When triclinic C16H26Cl2N2O16 [P-1, no. 2] is calculated with r2SCAN+rVV10, the N 2p electron count per atom (filled states) is 3.0, the N 2p-band center vs. VBM (occupied states) is -6.93 eV, the Cl 3p electron count per atom (filled states) is 1.4 and the Cl 3p-band center vs. VBM (occupied states) is -8.19 eV.

We ran r2SCAN on rhombohedral Hf3TaAl8 [R3m, no. 160] and found that its Hf 5d electron count per atom (filled states) is 3.2, its centroid of the occupied Hf 5d PDOS (E_F = 0) is -2.27 eV, its Ta 5d electron count per atom (filled states) is 4.1, its centroid of the occupied Ta 5d PDOS (E_F = 0) is -2.18 eV, its Al 3p electron count per atom (filled states) is 2.3 and its centroid of the occupied Al 3p PDOS (E_F = 0) is -4.42 eV.

We ran r2SCAN+U on Hg-1223 (Ba2Ca2Cu3HgO8) and found that its O 2p electron count per atom (filled states) is 5.3 and its O 2p-band center vs. VBM (occupied states) is -2.71 eV.

When tetragonal AgPbPuCl6 [P42nm, no. 102] is calculated with r2SCAN+U, the Ag 4d electron count per atom (filled states) is 9.9, the Ag 4d-band center vs. VBM (occupied states) is -1.73 eV, the Pb 6s electron count per atom (filled states) is 2.0, the Pb 6s-band center vs. VBM (occupied states) is -6.65 eV, the Pb 6p electron count per atom (filled states) is 1.2 and the Pu 6d electron count per atom (filled states) is 1.7.

We ran r2SCAN+rVV10 on monoclinic K2EuSiSe5 [P21/c, no. 14] and found that its Se 4p electron count per atom (filled states) is 4.6 and its Se 4p-band center vs. VBM (occupied states) is -3.82 eV.

We ran r2SCAN on CoInSn [F-43m] and found that its Sn 5s electron count per atom (filled states) is 1.3, its centroid of the occupied Sn 5s PDOS (E_F = 0) is -7.60 eV, its Sn 5p electron count per atom (filled states) is 2.7 and its centroid of the occupied Sn 5p PDOS (E_F = 0) is -3.40 eV.

We ran r2SCAN on cubic Sc2Ru3Sn5 [I-43m, no. 217] and found that its Sc 3d electron count per atom (filled states) is 1.8, its centroid of the occupied Sc 3d PDOS (E_F = 0) is -1.77 eV, its Ru 4d electron count per atom (filled states) is 7.6, its centroid of the occupied Ru 4d PDOS (E_F = 0) is -2.03 eV, its Sn 5s electron count per atom (filled states) is 1.4 and its centroid of the occupied Sn 5s PDOS (E_F = 0) is -7.43 eV.

When orthorhombic AsPO4 [Pnma, no. 62] is calculated with r2SCAN+rVV10, the O 2p electron count per atom (filled states) is 5.0 and the O 2p-band center vs. VBM (occupied states) is -3.02 eV.